First-principles data

At the r²SCAN+U+rVV10 level, CuCrO4 in #63 shows a mass per unit volume of 4.31 g cm⁻³ and an energy relative to the most stable decomposition products of -23 meV per atom. At the r2SCAN level, a neutral vacant Ba site (Vac_Ba) in BaAg2Al3 in #191 shows a change in total supercell magnetisation on introducing a vacancy of 0.00 μ_B. According to r²SCAN+rVV10, Cs2CdTe2 in #72 has a modulus of rigidity of 5 GPa and a modulus of elasticity of 13 GPa. At the r²SCAN+rVV10 level, Hg2NpO4 in #2 shows a mass per unit volume of 10.10 g cm⁻³, an energy relative to the most stable decomposition products of 14 meV per atom and an E_coh of 4.37 eV atom⁻¹.